Simulation summary

crystal, space group, system, functional, remark, electron band mass [m0]
NbTaY2O8, Pnc2, under an applied pressure of 12 GPa, DFT-r2SCAN, doubtful, 1.43